* Pb3GeSn2 in Imm2: DFT-PBEsol formation enthalpy 0.23 eV/atom
* PtSn4 in P4/nbm: MACE-MPA-0 (machine-learned potential) formation enthalpy -0.28 eV/atom
* ordered Ta0.5Nb0.5Sb in Pc: SCAN (remark: doubtful: it includes the strain energy of another functional's geometry) formation enthalpy -0.09 eV/atom
* NbWCN in P3m1: MACE-MPA-0 (machine-learned potential) formation enthalpy -0.41 eV/atom
* K2TaBiO6 in P4/mmm: SCAN (remark: doubtful: it includes the strain energy of another functional's geometry) formation enthalpy -2.04 eV/atom
* WGeSi in Cmcm: DFT-r2SCAN formation enthalpy -0.07 eV/atom
* KScTi2O6 in Pmm2: MACE-MPA-0 (machine-learned potential) formation enthalpy -3.11 eV/atom
* SrHf7 in Pmm2: DFT-PBEsol formation enthalpy 0.25 eV/atom
* Hf2Zr3SiCN3 in Imm2: DFT-PBE (remark: doubtful: it includes the strain energy of another functional's geometry) formation enthalpy -1.18 eV/atom
* Rb2CaZnF6 in P4/mmm: PET-MAD-S 1.6 (machine-learned potential) formation enthalpy -3.28 eV/atom
* strontium selenate (SrSeO4) in F-43m: DFT-PBE formation enthalpy -1.38 eV/atom [expt.: SrSeO4 (P21/c): formation enthalpy = -1152.7 kJ/mol (single crystal, 298.15 K, derived via ionic enthalpies, possible systematic error, solution calorimetry and solubility)]
* Sn2LaNbO6 in P4/mmm: SCAN (remark: doubtful: it includes the strain energy of another functional's geometry) formation enthalpy -1.88 eV/atom